Mg at the symmetric Σ9 (221)[11̄0] tilt GB in Ir (fcc), solute in place of Ir, solute density per area 2.25 nm⁻²
functional: PBEsol + Landauer transport
remark: the same calculation in r2SCAN missed its lab check on pure metals' clean boundaries; may not be converged
ΔRA relative to the clean boundary: 0.158 fΩ m²
specific resistance: 0.768 fΩ m²
mean probability of electron backscattering at the interface: 60.3 %
area-normalized Landauer conductance: 0.7851 ×10¹⁵ S/m²

H in bcc W (at the Σ13 (510)[001] STGB), interstitial solute, N/A = 1.3 nm⁻²
functional: LAK + Landauer transport
remark: the same calculation in r2SCAN missed its lab check on pure metals' clean boundaries; may not be converged
ΔRA relative to the clean boundary: -0.057 fΩ m²
specific resistance: 0.800 fΩ m²
mean probability of electron backscattering at the interface: 38.3 %
area-normalized Landauer conductance: 0.4791 ×10¹⁵ S/m²